First-principles data

[r2SCAN+rVV10] Nb3S4 [P63mc]: bulk modulus = 109 GPa
[r2SCAN] monoclinic Bi2O3(SeO4) [P21]: bulk modulus = 49 GPa